DFT results

rutile TiO2, clean (110) surface, ordered monolayer of the carboxylic acid C13H10O2 (R-COOH → RCOO* + H*, R = biphenyl-4-yl, H* on a surface anion) by optB88-vdW on rev-vdW-DF2 geometries (remark: not checked against measurements; sensitive to the slab's thickness; a small difference, which magnifies errors; at one density or more, not every molecule is bonded to the surface; at one density or more, protons moved, so the layer isn't quite the equation's product) → differential reaction energy per molecule from 3.49 to 5.23 molecules/nm² (negative = favorable) -2.2 eV
bare Ta(110), ordered monolayer of the carboxylic acid C7H5F9O2 (R-COOH → RCOO* + ½ H2, R = 1H,1H,2H,2H-perfluorohexyl) by BEEF-vdW on rev-vdW-DF2 geometries (remark: not checked against measurements; a small difference, which magnifies errors; at one density or more, a carboxylate has bent over, and binds through its carbon too) → differential reaction energy per molecule from 2.61 to 3.26 molecules/nm² (negative = favorable) -5.1 eV, differential reaction energy per molecule from 3.26 to 3.72 molecules/nm² (negative = favorable) -2.1 eV
bare Au(111), ordered monolayer of the alcohol C10H5F17O (R-OH → RO* + ½ H2, R = 1H,1H,2H,2H-perfluorodecyl) by r2SCAN+rVV10 on rev-vdW-DF2 geometries (remark: not checked against measurements; without the herringbone reconstruction; a small difference, which magnifies errors) → differential reaction energy per molecule from 2.29 to 2.75 molecules/nm² (negative = favorable) -0.1 eV, differential reaction energy per molecule from 2.75 to 3.43 molecules/nm² (negative = favorable) 0.0 eV
pristine (111) facet of Rh, ordered monolayer of the phosphonic acid C6H7O3P (R-PO(OH)2 → RPO3H* + ½ H2, R = phenyl) by rev-vdW-DF2 (remark: not checked against measurements; a small difference, which magnifies errors) → differential reaction energy per molecule from 3.22 to 4.02 molecules/nm² (negative = favorable) -2.3 eV, differential reaction energy per molecule from 4.02 to 4.60 molecules/nm² (negative = favorable) -1.0 eV
bare tetragonal SrTiO3(001), TiO2-ended, ordered monolayer of the thiol C6H6S (R-SH → RS* + H*, R = phenyl, H* on a surface anion) by BEEF-vdW on rev-vdW-DF2 geometries (remark: not checked against measurements; a small difference, which magnifies errors) → differential reaction energy per molecule from 2.20 to 3.30 molecules/nm² (negative = favorable) -0.2 eV